Computed values

Ag2Cs2HgSe4Zn [No. 21] / r2SCAN+D3(BJ)-ATM (remark: doubtful: the cell and its end members may not have kept one structure) / E_mix (ref. CsAgHgSe2 and CsAgZnSe2, both I-4m2): -10.95 meV/atom